Calculated properties

amorphous InGaZnO4 of low density (5.24 g/cm³), O atom (neighbours Ga at 1.84 Å (which has 4 O), Ga at 1.96 Å (5 O), In at 2.11 Å (5 O); 2.43 Å from the defect) at an O vacancy (charge +2; the missing O was bonded to 1 In, 1 Ga and 1 Zn; nearest metals In at 2.5 Å, Zn at 2.7 Å, Ga at 2.8 Å, Zn at 3.0 Å and In at 3.1 Å), 1 eV broadening, energy scale calibrated to ZnO's measured peak
functional: r2SCAN with half a core hole
remark: not checked against measurements; a learned potential made the glass
peak absorption cross section at the oxygen K edge (1st peak out of 4): 1.11 Mb
O K-edge absorption cross section at the 2nd of 4 peaks: 1.18 Mb
O K-edge absorption cross section at the 3rd of 4 peaks: 0.50 Mb
oxygen K-edge X-ray absorption cross section at peak 4 of 4: 0.48 Mb